{"compound": "Be2Zn2Se3S", "space_group": "No. 8", "method": "HSE06", "calculated energy band gap [eV]": 3.5}
{"compound": "CoPdCu2N", "space_group": "No. 123", "method": "r²SCAN+SOC", "D(E) averaged from about 0.2 eV below to about 0.2 eV above EF [states/eV per atom]": 0.654, "highest spin magnetic moment among all atomic sites [μ_B]": 1.636, "largest orbital moment magnitude on any atom [μ_B]": 0.106}
{"compound": "Sn2Si", "space_group": "No. 164", "method": "SCAN", "D(E) averaged from about 0.2 eV below to about 0.2 eV above EF [states/eV per atom]": 0.132}
{"compound": "Ni2AuSi", "space_group": "No. 123", "method": "HISS", "wavenumber of the lowest-lying optical phonon at the Brillouin zone centre (negative if imaginary) [1/cm]": -34.46}
{"compound": "Ba2Nb2O7", "space_group": "C2/m", "system": "-1.5% uniaxial strain along [010]", "method": "r²SCAN", "longest O–X distance (X = first-shell neighbor) [Å]": 1.937, "average lateral strain [%]": 0.530}
{"compound": "GaB3N2P2", "space_group": "No. 44", "method": "r²SCAN+D3(BJ)", "cell volume per atom [Å^3/atom]": 13}
{"compound": "AuTaO3", "space_group": "No. 167", "method": "r²SCAN", "wavenumber of the lowest-lying optical phonon at the Brillouin zone centre (negative if imaginary) [1/cm]": -49.32}
{"compound": "WRu3", "space_group": "No. 221", "method": "PBEsol", "remark": "without LO-TO splitting", "highest optical phonon frequency at Γ [1/cm]": 198}